DFT results

Crystal & Symmetry & System & Functional & Spin-up minus spin-down electron count in the atom's Voronoi cell [electrons] \\
\hline
monoclinic hafnium dioxide & P2$_{1}$/c, no. 14 & Si-Zr pair (Si$_{Hf}$–Zr$_{Hf}$), charge -1, spin 1/2, about C1 symmetry, nucleus: Si with 3 O at 1.67 to 1.70 Å, part of the defect and with the most spin & DD-PBE0 on HSE06 geometries & 0.607 \\
ordered Hf$_{0.5}$Zr$_{0.5}$O$_{2}$ & Pc, no. 7 & C-La pair (C$_{O}$–La$_{Zr}$), polar orthorhombic phase, Hf and Zr in alternate (001) planes, charge 0, spin 1/2, on the O site with 1 Hf and 2 Zr at a mean 2.11 Å, about C1 symmetry, nucleus: La with 7 O at 2.33 to 2.97 Å and 1 C at 2.53 Å, part of the defect, 2.53 Å from the atom with the most spin & r2SCAN on HSE06 geometries & 0.020 \\
4H-carborundum & - & Mg-S pair (Mg$_{Si}$–S$_{C}$), 4H polytype, charge +1, spin 1/2, on the quasi-cubic site of C and the quasi-cubic site of Si, about C1 symmetry, nucleus: Si with 4 C at 1.87 to 1.91 Å, 1.87 Å from the atom with the most spin & r2SCAN on HSE06 geometries & 0.002 \\